First-principles data

Formula & Symmetry & Case & Theory & Remark & Result \\
\hline
2H-WS2 & P63/mmc & C on S's site next to C on S's site, 2H polytype, at the measured lattice, charge -2, D3h symmetry & RPBE & - & bond length C-C (at the defect) 1.761 Å \\
α-cristobalite SiO2(101) slab carrying 4.9 OCH3 per nm² of surface & - & C atom (in C6H6N; bonded to 2 C and N) of reacted aniline (split into C7H9N (with CH3 from the slab, with no bond to the surface) and H (on O)), surface coverage 0.61 nm⁻² & r²SCAN+rVV10 & other products may be lower & bond length C-C 1.40 Å; bond length C-N 1.40 Å; height above the adsorbate-free surface's top heavy atom 1.8 Å \\
4H-SiC & P63mc & As on Si's site next to interstitial C, 4H polytype, charge 0, Cs symmetry & DFT-r2SCAN & - & bond length C-C (at the defect) 1.402 Å; net spin moment 1 μB \\